Crystal; Symmetry; Case; Functional; Remark; Result
SrGa2B2O7; R32; Ge substituting for B, 1 in 8; GGA-PBEsol; -; substitution energy 3.66 eV
CaY3Bi4 intermetallic; P2/c, monoclinic; (010) face, slab thickness = 8.8 Å; GGA-PBEsol; -; work function 4.18 eV
AuAg3 intermetallic; Cmcm, orthorhombic; (110) face, slab thickness = 9.9 Å; HSE; -; calculated band gap 0.00 eV
yttrium lutetium aluminum oxide Y2LuAlO6; R-3, rhombohedral; Hf_Y defect, 1/8 substitution; DD-r²SCANH; -; "calculated widest gap near the Fermi level 3.958 eV; calculated gap between filled and empty levels 2.921 eV; net spin moment of the cell 1 μB; largest spin moment on one atom 0.151 μB"
CaLa2HfO6; P21/c; (010) surface, 6.0 Å film; GGA-PBEsol; -; ionization energy 5.09 eV
Mg6LaSc intermetallic; P4/mmm, tetragonal; Nb_Sc defect, 1/4 substitution; HSE; doubtful: it includes the strain energy of another functional's geometry; substitution energy 1.89 eV
indium gallium aluminum nitride In2Ga3AlN6; R3, rhombohedral; Ga_In (q = 0) defect (site 1 of 2), pure-element reservoirs, 24-atom supercell; HSE; -; formation energy -1.46 eV
Sc4Rh3Cu intermetallic; P4/mmm, tetragonal; -; BEEF-vdW; -; density of states within about 0.2 eV of the Fermi level 0.450 states/eV per atom
ordered Zr0.5Ti0.5S2; C2/m, monoclinic; -; rVV10; -; "calculated widest gap near the Fermi level 0.280 eV; calculated gap between filled and empty levels 0.280 eV"
iridium platinum germanide IrPtGe2; P2_1/m, monoclinic; -; vdW-DF2; -; density of states within about 0.4 eV of the Fermi level 0.224 states/eV per atom
ordered Y3Mg1.5Zn0.5Ga; Cm, monoclinic; -; SevenNet-l3i5 (machine-learned potential); -; "shear modulus (Hill average) 18.06 GPa; Young's modulus (Hill average) 48.59 GPa; highest zone-centre vibration of the computed cell 209.9 cm⁻¹; energy of mixing from Y3Zn2Ga and Y3Mg2Ga in the P-3m1 structure -3.578 meV/atom; Poisson's ratio (Hill average) 0.345; longitudinal speed of sound in a polycrystal 4.107 km/s"
gadolinium cobalt boride GdCo2B2; -; (101) film, approximately 10 Å thick, with Ir on the outermost Co sites; HSEsol; -; calculated band gap 0.00 eV
Sc3In2Se6; C2/m; -; r²SCAN; -; formation energy -1.47 eV per atom
Sc4Pt2AgZn intermetallic; R-3m, rhombohedral; -; SevenNet-0 (machine-learned potential); -; "shear modulus (Hill average) 20.25 GPa; Young's modulus (Hill average) 57.00 GPa; elastic constant C11 139.2 GPa; elastic constant C12 104.1 GPa; elastic constant C13 80.07 GPa; elastic constant C33 124.6 GPa"
Ti3Mo2Zn intermetallic; P4/mmm, tetragonal; (101) face, slab thickness = 6.0 Å; r²SCAN; -; calculated band gap 0.00 eV
Sr6PtBi2 intermetallic; P-62m, hexagonal; Sr_Bi (q = 0) defect, pure-element reservoirs, 27-atom supercell; rMS-RPBEl; doubtful: it includes the strain energy of another functional's geometry; formation energy 3.77 eV
Co8NiPt2 intermetallic; Cm, monoclinic; -; HSE; -; calculated band gap 0.00 eV
CoPt2Cu2 intermetallic; R-3m, rhombohedral; -; MACE-MPA-0 (machine-learned potential); without LO-TO splitting; highest zone-center phonon 236 cm⁻¹
ordered In0.4Al0.6N; C2, monoclinic; v_N (q = 0) defect (next to 3 Al and 1 In), 30-atom simulation cell; DFT-LDA; -; "calculated widest gap near the Fermi level 2.176 eV; calculated gap between filled and empty levels 0.000 eV"
iron zirconium germanide Fe6ZrGe4; R-3m, rhombohedral; (0001) face, slab thickness = 19.7 Å; r²SCAN; not the ground state; "density of states within about 0.2 eV of the Fermi level 0.461 states/eV per atom; spin polarisation near the Fermi level -24.09 %; largest spin moment on one atom 2.954 μB"
CdAt2; R-3m, rhombohedral; sheet, 1 layer thick; PBEsol+D3; -; hole mass (harmonic mean over directions) 0.502 m_e
GdCuGa3 intermetallic; I4mm, tetragonal; (100) face, slab thickness = 8.2 Å; GGA-PBEsol; -; "density of states within about 0.2 eV of the Fermi level 0.599 states/eV per atom; spin polarisation near the Fermi level -22.56 %; largest spin moment on one atom 7.011 μB"
trimanganese silicide (Mn3Si); Fm-3m, cubic; Rh_Si defect, dopant: Rh, 25%; r²SCAN; doubtful: the cells may be in different spin or electronic states, so their differences needn't come from the stated change; "density of states within about 0.4 eV of the Fermi level 0.447 states/eV per atom; spin polarisation near the Fermi level 53.57 %; net spin moment of the cell 27.04 μB; largest spin moment on one atom 3.363 μB"
barium lead oxide Ba3PbO4; Amm2, orthorhombic; -; MVS; -; electron effective mass 0.90 electron masses
Zr2Pt2GaBi; I-42d; Tl substituting for Ga, 1 in 4; r²SCAN+SOC; -; substitution energy 0.94 eV
Pd5Al2 intermetallic; C2/c, monoclinic; -; GGA-PBEsol; -; bulk modulus 174 GPa
HfCu2In intermetallic; Fm-3m, cubic; (110) face, slab thickness = 4.5 Å; r²SCAN; -; "mean distance to the nearest neighbour 2.713 Å; distance between the film's outermost nuclei 2.807 Å; shortest distance between two atoms 2.646 Å"
MnFe2Ni intermetallic; P4mm, tetragonal; (110) face, slab thickness = 6.9 Å; PET-OMat-S (machine-learned potential); -; surface energy 2.45 J/m²
strontium manganese germanide SrMn2Ge2; I4/mmm, tetragonal; Al_Ge defect, 1/10 substitution; PBEsol+DMFT; -; "largest lasting moment of a d shell in the paramagnet 3.455 μB; largest instantaneous moment of a d shell 3.618 μB"
HfZr2S3Se3; -; Cl substituting for S in a sheet, 1 in 12; HSE; -; "calculated widest gap near the Fermi level 1.433 eV; calculated gap between filled and empty levels 0.000 eV"
BaNCOI; Pnma; (001) surface, 5.9 Å film; HSE; -; calculated smallest direct gap 5.290 eV
Heusler TiCo2Al; Fm-3m; Y substituting for Ti, 1 in 8; rev-vdW-DF2; -; "density of states within about 0.4 eV of the Fermi level 0.600 states/eV per atom; spin polarisation near the Fermi level 35.17 %; net spin moment of the cell 6.809 μB; largest spin moment on one atom 0.522 μB"